{"compound": "Ca2LaPd", "space_group": "Cmcm", "method": "r2SCAN", "modulus of rigidity (G) [GPa]": 13.9, "Young's modulus E [GPa]": 35.6, "negative ratio of transverse to axial strain": 0.28, "mass per unit volume [g cm⁻³]": 4.15, "modulus of hydrostatic compression [GPa]": 26.3, "Ranganathan–Ostoja-Starzewski anisotropy index": 0.50}
{"compound": "TlAg3ZrSe4", "space_group": "P-43m, no. 215", "method": "r²SCAN+rVV10 shifted to the HSE06 gap", "direct absorption edge (α = 10 μm⁻¹) [eV]": 3.32, "direct absorption coefficient at 589 nm [per μm]": 0.00, "limiting efficiency of a 0.5-micrometre-thick solar cell based on the direct absorption spectrum [%]": 2.5}
{"compound": "TaCo2Ni", "space_group": "P4/mmm, no. 123", "method": "r2SCAN", "logarithmic volume derivative of the magnetic moment": 1.90, "modulus of hydrostatic compression [GPa]": 250}
{"compound": "MgAl", "space_group": "Cmcm, no. 63", "method": "r2SCAN", "smallest aluminum–aluminum separation d_min [Å]": 2.73, "dNN(Mg–Al) [Å]": 2.91}
{"compound": "Sr6Mg7", "space_group": "R-3m, no. 166", "method": "r2SCAN", "average volume of strontium atoms by Bader partitioning [Å3]": 30.9, "average volume of magnesium atoms by Bader partitioning [Å3]": 40.1}
{"compound": "La4SnBi2Te", "space_group": "I-4m2, no. 119", "method": "r²SCAN+rVV10", "remark": "metallic, and in good metals electrons carry most of the heat", "Pugh ratio (K/G)": 1.79, "vl [km s⁻¹]": 3.62, "shear wave velocity [km s⁻¹]": 2.05, "Debye sound velocity vD [km s⁻¹]": 2.28, "Debye temperature (ΘD) [K]": 206, "minimum lattice thermal conductivity κ_min [W/(m·K)]": 0.40}
{"compound": "LaPt5", "space_group": "P6/mmm, no. 191", "method": "r2SCAN", "incompressibility [GPa]": 195}
{"compound": "Ca2Ru2As2N", "space_group": "C2/m, no. 12", "method": "r2SCAN", "D(EF) [per eV per atom]": 0.46}
{"compound": "Fe2Al4Si5O18", "space_group": "Cccm, no. 66", "method": "r²SCAN+U", "average volume of iron atoms by Bader partitioning [Å3]": 10.6, "average volume of aluminum atoms by Bader partitioning [Å3]": 3.5, "average volume of silicon atoms by Bader partitioning [Å3]": 2.7, "average volume of oxygen atoms by Bader partitioning [Å3]": 17.2}
{"compound": "Hf2RuIn", "space_group": "P4/mmm, no. 123", "method": "r2SCAN", "V/N [Å³/atom]": 19}
{"compound": "Ni2Pt3Cu", "space_group": "P4/mmm, no. 123", "method": "r2SCAN", "Drude plasma frequency [eV]": 6.42, "r.m.s. Fermi speed [×10⁵ m/s]": 5.11, "interconnect figure of merit ρλ [×10⁻¹⁶ Ω m²]": 7.61, "plasma frequency along the direction where it is lowest [eV]": 5.80, "plasma frequency along the direction where it is highest [eV]": 6.71, "resistivity × MFP along the best axis [×10⁻¹⁶ Ω m²]": 6.86}
{"compound": "AgCuGe2Te4", "space_group": "Fmm2", "method": "r²SCAN+rVV10", "stiffness coefficient c11 [GPa]": 54.1, "stiffness coefficient c12 [GPa]": 35.2, "stiffness coefficient c13 [GPa]": 26.4, "stiffness coefficient c22 [GPa]": 113, "stiffness coefficient c23 [GPa]": 47.6, "stiffness coefficient c33 [GPa]": 36.4}
{"compound": "C14H8N6S2", "space_group": "P-1, no. 2", "method": "r²SCAN+rVV10", "hole effective mass mh* at 4° from [010] [m_0]": 3.8, "mh at 22° to the (100) plane normal [m_0]": 18, "m*h (13° off [101]) [m_0]": 30}
{"compound": "RbKCeCl6", "space_group": "P-31c, no. 163", "method": "r²SCAN+rVV10", "Rb 4p electron count per atom (filled states)": 6.0, "occupied Rb 4p band center relative to the valence band maximum [eV]": -8.15, "K 3p electron count per atom (filled states)": 6.0, "occupied K 3p band center relative to the valence band maximum [eV]": -10.87, "Ce 5d electron count per atom (filled states)": 2.0, "Ce 4f electron count per atom (filled states)": 1.0}
{"compound": "ScHfGa4", "space_group": "Immm", "method": "r2SCAN", "incompressibility [GPa]": 107}
{"compound": "SrCa2Al6", "space_group": "P6/mmm, no. 191", "method": "r2SCAN", "bulk resistivity times mean free path along the axis where the product is largest [×10⁻¹⁶ Ω m²]": 20.2}
{"compound": "Rb2TlAgBr6", "space_group": "P2_1/c, no. 14", "method": "r²SCAN+rVV10", "EFG tensor eigenvalue Vzz for Ag [×10²¹ V/m²]": -1.93, "Ag-site field-gradient asymmetry parameter": 0.60}
{"compound": "AcSc(PO4)2", "space_group": "P-3m1", "method": "r2SCAN", "EFG tensor eigenvalue Vzz for P [×10²¹ V/m²]": -1.31, "P-site field-gradient asymmetry parameter": 0.00}
{"compound": "AcCuSeS", "space_group": "P2_1/c, no. 14", "method": "r2SCAN", "dNN(Cu–S) [Å]": 2.33, "dNN(Cu–Se) [Å]": 2.49, "dNN(Ac–S) [Å]": 2.98}
{"compound": "V3SBr6Cl", "space_group": "Cm, no. 8", "method": "r²SCAN+U+rVV10", "formation energy from the elements [eV/atom]": -1.1}
{"compound": "C10H13ClN4O3", "space_group": "P-1, no. 2", "method": "r²SCAN+rVV10 shifted to the HSE06 gap", "refractive index at 589 nm for light polarized at 49° to a": 1.56, "refractive index at 589 nm for light polarized at 42° to a": 1.83, "refractive index (589 nm, 10° from c)": 1.91}
{"compound": "C12H12Br2N4O3", "space_group": "P2_1, no. 4", "method": "r²SCAN+rVV10", "splitting of the top two valence bands [eV]": 0.00}
{"compound": "SnGe2TeSe2", "space_group": "Cmc21", "method": "r²SCAN+rVV10", "linear pressure coefficient of Eg [meV/GPa]": -153, "theoretical volumetric deformation potential of the energy gap [eV]": 4.36, "theoretical V(∂Eg^dir/∂V) [eV]": 3.54, "modulus of hydrostatic compression [GPa]": 28.6}
{"compound": "Ta2Ni3Ir3", "space_group": "Pmmm, no. 47", "system": "Mössbauer hyperfine parameters of 193Ir", "method": "r2SCAN", "mean IS (vs. metallic Ir) [mm/s]": 0.83}